[ωB97M-V/SMD//B3LYP-D4 with 12 explicit outer waters] formation of [As(H₃SiO₄)₂(OH)] and H₂O from [As(H₃SiO₄)(OH)₂] and H₄SiO₄ in aqueous solution, ligand, in any protonation state: silicate (remark: not checked against measurements, and ωB97M-V/SMD's mean absolute error on binding constants is 2.5 log units): log10 of the equilibrium constant at 25 °C = -2.4, standard Gibbs energy of reaction at 25 °C = 13.7 kJ/mol
[PBE0-D3(BJ)/SMD//B3LYP-D4 with no outer waters] reaction [Sn(C₃H₂O₄)(OH)₂(H₂O)₂] + C₃H₄O₄ ⇌ [Sn(C₃H₂O₄)₂(H₂O)₂] + 2 H₂O in aqueous solution, ligand, in any protonation state: malonate (remark: not checked against measurements, and ωB97M-V/SMD's mean absolute error on binding constants is 9.3 log units): log10 of the equilibrium constant at 25 °C = 1.8
[ωB97M-V/SMD//B3LYP-D4 with 12 explicit outer waters] aqueous-phase ligand substitution step [Hf(OH)₆]²⁻ + C₆H₅NO₂ ⇄ [Hf(C₆H₄NO₂)(OH)₅]²⁻ + H₂O, ligand, in any protonation state: picolinate (remark: not checked against measurements, and ωB97M-V/SMD's mean absolute error on binding constants is 2.5 log units; a structure keeps a stray imaginary mode): log10 of the equilibrium constant at 25 °C = 5.6, standard Gibbs energy of reaction at 25 °C = -32.2 kJ/mol
[ωB97M-V/SMD//B3LYP-D4 with 12 explicit outer waters] aqueous-phase ligand substitution step [WO₄]²⁻ + C₃H₆O₃ ⇄ [WO₃(C₃H₄O₃)]²⁻ + H₂O, ligand, in any protonation state: L-lactate (remark: not checked against measurements, and ωB97M-V/SMD's mean absolute error on binding constants is 2.5 log units): log10 of the equilibrium constant at 25 °C = 5.2, standard Gibbs energy of reaction at 25 °C = -29.7 kJ/mol
[ωB97M-V/SMD//B3LYP-D4 with no outer waters] addition of H₃PO₄ to [As(HPO₄)(OH)₄]⁻ in water to give [As(H₂PO₄)₂(OH)₄]⁻, ligand, in any protonation state: phosphate (remark: not checked against measurements, and ωB97M-V/SMD's mean absolute error on binding constants is 9.3 log units): log10 of the equilibrium constant at 25 °C = 0.9, standard Gibbs energy of reaction at 25 °C = -5.4 kJ/mol
[ωB97M-V/SMD//B3LYP-D4 with 12 explicit outer waters plus a DLPNO-CCSD(T) correction found without them] the aqueous equilibrium [WO2(OH)2(H2O)2] + C2H4O2 ⇌ [WO2(C2H3O2)(OH)(H2O)2] + H2O, ligand, in any protonation state: acetate (remark: not checked against measurements, and ωB97M-V/SMD's mean absolute error on binding constants is 2.5 log units): log10 of the equilibrium constant at 25 °C = 1.8
[DLPNO-CCSD(T)/CBS//B3LYP-D4 plus ωB97M-V/SMD solvation with no outer waters] reaction [TaO(OH)₃(H₂O)₂] + C₇H₆O₃ ⇌ [Ta(C₇H₄O₃)(OH)₃(H₂O)] + 2 H₂O in aqueous solution, ligand, in any protonation state: salicylate (remark: not checked against measurements, and ωB97M-V/SMD's mean absolute error on binding constants is 9.3 log units): log10 of the equilibrium constant at 25 °C = 5.5
[ωB97M-V/C-PCM//B3LYP-D4 with no outer waters] the aqueous equilibrium [Hf(HPO4)(H2O)6]²⁺ + H3PO4 ⇌ [Hf(H2PO4)2(H2O)6]²⁺, ligand, in any protonation state: phosphate (remark: not checked against measurements, and ωB97M-V/SMD's mean absolute error on binding constants is 9.3 log units): log10 of the equilibrium constant at 25 °C = 9.9
[ωB97M-V/C-PCM//B3LYP-D4 with no outer waters] formation of [Sb(C₂H₃O₂)₂(OH)(H₂O)] and H₂O from [Sb(C₂H₃O₂)(OH)₂(H₂O)] and C₂H₄O₂ in aqueous solution, ligand, in any protonation state: acetate (remark: not checked against measurements, and ωB97M-V/SMD's mean absolute error on binding constants is 9.3 log units): log10 of the equilibrium constant at 25 °C = -2.4
[ωB97M-V/SMD//B3LYP-D4 with 12 explicit outer waters plus a DLPNO-CCSD(T) correction found without them] the aqueous equilibrium [WO2(C2H3O2)(OH)2(H2O)]⁻ + C2H4O2 ⇌ [WO2(C2H3O2)2(OH)(H2O)]⁻ + H2O, ligand, in any protonation state: acetate (remark: not checked against measurements, and ωB97M-V/SMD's mean absolute error on binding constants is 2.5 log units): log10 of the equilibrium constant at 25 °C = 2.0
[ωB97M-V/SMD//B3LYP-D4 with no outer waters] formation of [MoO(C₂H₆O₇P₂)(OH)(H₂O)₂] and H₂O from [MoO(OH)₃(H₂O)] and C₂H₈O₇P₂ in aqueous solution, ligand, in any protonation state: 1-hydroxyethane-1,1-diphosphonate (remark: not checked against measurements, and ωB97M-V/SMD's mean absolute error on binding constants is 9.3 log units): log10 of the equilibrium constant at 25 °C = 9.6, standard Gibbs energy of reaction at 25 °C = -54.5 kJ/mol
[ωB97M-V/SMD//B3LYP-D4 with 12 explicit outer waters] reaction [Ge(OH)₅]⁻(aq) + C₃H₆O₃(aq) ⇌ [Ge(C₃H₄O₃)(OH)₃]⁻(aq) + 2 H₂O, ligand, in any protonation state: L-lactate (remark: not checked against measurements, and ωB97M-V/SMD's mean absolute error on binding constants is 2.5 log units): log10 of the equilibrium constant at 25 °C = 8.8, standard Gibbs energy of reaction at 25 °C = -50.1 kJ/mol